First-principles data

crystal & space group & case & method & remark & result \\
\hline
Pm2Ni3OsGe4 & P-4m2 & neutral Ni vacancy, site 2g at 0 0.5 0.62, Ni-rich & r2SCAN & - & formation energy before relaxation 1.37 eV; change in total magnetization ΔM (4f moments not counted) 0.0 μ_B \\
Mn$_{3}$CoAl$_{4}$ & P4/mmm & neutral vacancy on the Al sublattice, Wyckoff site 2h, x = 0.5, y = 0.5, z = 0.39, aluminum-rich growth & r2SCAN & ends as Co on Al's site beside a vacancy of Co & formation energy before relaxation 3.19 eV; ΔM$_{net}$ 4.9 μ_B \\
Ba$_{5}$Si$_{2}$As & I4/mcm & neutral vacancy on the Ba sublattice, Ba-rich chemical potential, lattice site 4c, frac. coords. [0, 0, 0] & r2SCAN & Another defect let the crystal relax to a form that is 6 meV per atom lower, so the crystal is unstable at 0 K, and these numbers are for the undistorted form & formation energy before relaxation 1.57 eV; ΔM$_{net}$ -1.2 μ_B \\
β-copper(II) pyrovanadate & - & neutral vacancy on the O sublattice, at (0.23, 0.1, 0.86), Wyckoff 8f, μ_O at the O-rich limit & r2SCAN & - & formation energy before relaxation 4.27 eV; ΔM$_{net}$ 2 μ_B \\
Ca$_{4}$RuO$_{6}$ & R$\bar{3}$c & neutral vacancy on the Ca sublattice, 6a site (0, 0, 0.25), Ca-rich conditions & r2SCAN & - & formation energy before relaxation 5.68 eV; ΔM$_{net}$ 0.0 μ_B \\
ordered Mg$_{0.25}$Zn$_{0.75}$Se & I$\bar{4}$2m & neutral vacancy on the Zn sublattice, 2b site (0, 0, 0.5), under Zn-rich conditions & r2SCAN & - & formation energy before relaxation 4.12 eV; ΔM$_{net}$ 1.9 μ_B \\
wolframite-type indium vanadate & - & neutral vacancy on the In sublattice, In-rich & r2SCAN & - & formation energy before relaxation 10.07 eV; ΔM$_{net}$ 1 μ_B \\
Mg2CdZnS4 & I-42m & neutral S vacancy, S-rich & r2SCAN & - & formation energy before relaxation 4.53 eV; ΔM$_{net}$ 0.0 μ_B \\
MgPdGa & P-62m & neutral Ga vacancy, Ga-rich & r2SCAN & - & formation energy before relaxation 1.53 eV; ΔM$_{net}$ 0.0 μ_B \\
CsCl-type TiCo & - & neutral vacancy on the Ti sublattice, Ti-rich & r2SCAN & ends as Co on Ti's site beside a vacancy of Co & formation energy before relaxation 3.49 eV; ΔM$_{net}$ -0.9 μ_B \\
Sb2AsSe2 & C2/m & neutral Sb vacancy, site 4i at 0.29 0 0.84, Sb-rich & r²SCAN+rVV10 & ends as Se on Sb's site beside a vacancy of Se & formation energy before relaxation 2.52 eV \\
orthorhombic beryllium silicon nitride & - & neutral vacancy on the Si sublattice, Si-rich & r2SCAN & - & formation energy before relaxation 11.81 eV; ΔM$_{net}$ 0.0 μ_B \\
In$_{6}$WO$_{12}$ & R$\bar{3}$ & neutral vacancy on the In sublattice, In-rich & r2SCAN & - & formation energy before relaxation 10.48 eV; ΔM$_{net}$ 1 μ_B \\
brownmillerite Ca$_{2}$MnGaO$_{5}$ & Ima2 & neutral vacancy on the O sublattice, O-rich chemical potential, lattice site 8c, frac. coords. [0.01, 0.75, 0.24] & r²SCAN+U & - & formation energy before relaxation 4.64 eV; ΔM$_{net}$ 2 μ_B \\
Mg6Cu16Si7 & Fm-3m & neutral Cu vacancy, site 32f at 0.33 0.33 0.33, Cu-rich & r2SCAN & - & formation energy before relaxation 0.72 eV; ΔM$_{net}$ 0.0 μ_B \\
CrB-type vanadium monoboride & - & neutral vacancy on the vanadium sublattice, V-rich & r2SCAN & - & formation energy before relaxation 5.00 eV; ΔM$_{net}$ 0.0 μ_B \\
Y2BiO2 & I4/mmm & neutral O vacancy, O-rich & r2SCAN & - & formation energy before relaxation 6.77 eV \\
B2 LaMg & Pm-3m & neutral Mg vacancy, Mg-rich & r2SCAN & - & formation energy before relaxation 1.33 eV \\
Ag$_{3}$BiSe$_{4}$ & C2/m & neutral vacancy on the Ag sublattice, 2a site (0, 0, 0), Ag-rich conditions & r2SCAN & - & formation energy before relaxation 0.66 eV; ΔM$_{net}$ 0.0 μ_B \\
1T-TiTe2 & P-3m1 & neutral Ti vacancy, Ti-rich & r²SCAN+rVV10 & - & formation energy before relaxation 4.13 eV; ΔM$_{net}$ 0.0 μ_B \\
CaTa4O11 & P6322 & neutral O vacancy, site 4f at 1/3 2/3 0.03, O-rich & r2SCAN & - & formation energy before relaxation 5.80 eV; ΔM$_{net}$ 0.0 μ_B \\
ZnCN2 & I-42d & neutral Zn vacancy, Zn-rich & r2SCAN & - & formation energy before relaxation 5.88 eV; ΔM$_{net}$ 2 μ_B \\
LaNi$_{2}$P$_{2}$ & I4/mmm & neutral vacancy on the P sublattice, P-rich & r2SCAN & - & formation energy before relaxation 2.83 eV; ΔM$_{net}$ 0.0 μ_B \\
AlTi$_{7}$N$_{8}$ & Fm$\bar{3}$m & neutral vacancy on the N sublattice, N-rich chemical potential, lattice site 8c, frac. coords. [0.25, 0.25, 0.25] & r2SCAN & - & formation energy before relaxation 3.24 eV; ΔM$_{net}$ 0.0 μ_B \\
Bi2MnTe4 & R-3m & neutral Te vacancy, site 6c at 0 0 0.13, Te-rich & r²SCAN+rVV10 & - & formation energy before relaxation 1.94 eV; ΔM$_{net}$ 0.0 μ_B \\
Lu$_{6}$IrO$_{12}$ & R$\bar{3}$ & neutral vacancy on the Ir sublattice, Ir-rich & r2SCAN & - & formation energy before relaxation 11.99 eV; ΔM$_{net}$ 3 μ_B \\
Bi$_{2}$Si$_{3}$O$_{9}$ & P6$_{3}$/m & neutral vacancy on the O sublattice, Wyckoff position 12i (0.08, 0.66, 0.61), O-rich limit & r2SCAN & - & formation energy before relaxation 5.54 eV; ΔM$_{net}$ 0.0 μ_B \\
CaLu$_{2}$O$_{4}$ & Pnma & neutral vacancy on the Ca sublattice, Ca-rich & r2SCAN & - & formation energy before relaxation 10.03 eV; ΔM$_{net}$ 0.0 μ_B \\
AgZnCr$_{4}$Se$_{8}$ & F$\bar{4}$3m & neutral vacancy on the Se sublattice, Wyckoff 16e, x = 0.86, y = 0.86, z = 0.86, selenium-rich growth conditions & r2SCAN & - & formation energy before relaxation 2.16 eV; ΔM$_{net}$ 1.1 μ_B \\
Zr$_{2}$S & Pnnm & neutral vacancy on the S sublattice, at (0.18, 0.85, 0), Wyckoff 4g, in the S-rich regime & r2SCAN & - & formation energy before relaxation 4.93 eV; ΔM$_{net}$ 0.0 μ_B \\
yttrium hexaboride & Pm$\bar{3}$m & neutral vacancy on the B sublattice, B-rich & r2SCAN & - & formation energy before relaxation 2.97 eV \\
BiSbTe3 & R3m & neutral Te vacancy, site 3a at 0 0 0.39, Te-rich & r²SCAN+rVV10 & - & formation energy before relaxation 1.85 eV; ΔM$_{net}$ 0.0 μ_B \\